Computed values

Calculations on the (001) ordered Sn0.5Ge0.5 surface (space group Pmma, No. 51) (12.3 Å thick hydrogen-passivated film) with HSE06 yield a calculated band gap of 0.57 eV. Calculations on In2TeS (space group Pmn21) with PBE0-1/3 yield a calculated band gap of 2.18 eV. Calculations on a (001) film of NbV2Ga2 (about 10 Å thick ({110} on the underlying tetragonal axes)) with HSE06 yield a calculated band gap of 0.00 eV. With HSE06, we obtain for WNi3 (space group P63/mmc) a calculated band gap of 0.00 eV.